Q: What does r²SCAN+U give for Cr3Zn4O13 in P-43m?
A: The formation energy from the elements is -1.61 eV atom⁻¹.

Task: estimate the HSEsol result for InLi3K2Te4 in Ibam.
Answer: volume per atom 30.1 Å^3/atom

Q: What does r²SCAN+rVV10 give for BiTlO2Br in P4/mmm?
A: The modulus of rigidity is 22 GPa and the modulus of elasticity is 59 GPa.

Q: What does PBEsol give for filled skutterudite Co4YbP12?
A: The PBEsol Eg of the non-f bands at the Hubbard-I valence is 0.0 eV.